TaMo (space group Cmmm, No. 65), +2.25% biaxial strain parallel to (100), zero out-of-plane strain by PET-OMat-S (machine-learned potential) -> frequency of the lowest Γ-point optical mode (negative values denote imaginary frequencies) 150.1 1/cm
PbSi₂C₂Sn (space group P3m1, No. 156) by PET-OMAD-S (machine-learned potential) -> frequency of the lowest Γ-point optical mode (negative values denote imaginary frequencies) 21.32 1/cm